With r2SCAN+rVV10, we obtain for Ni<sub>5</sub>S<sub>5</sub>O<sub>3</sub> (space group Cm) (remark: doubtful: it includes the strain energy of another functional's geometry) an energy of mixing from Ni5O8 and Ni5S8 in the C2/m structure of 128.9 meV/atom.